According to HSE06 ΔSCF on r²SCAN geometries, the B$_\text{Si}$–C$_\text{N}$ pair in β-trisilicon tetranitride (charge +2, on the N site with 3 Si at 1.73 Å, atom: N with 1 C at 1.35 Å and 2 Si at 1.87 to 1.89 Å, 1.3 Å from the defect) (remark: such values missed their lab check) has a N 1s core-level shift relative to the same site in the perfect crystal of 3.14 eV and a N 1s XPS chemical shift vs. the mean of all nitrogen sites in the defect-free crystal of 2.84 eV.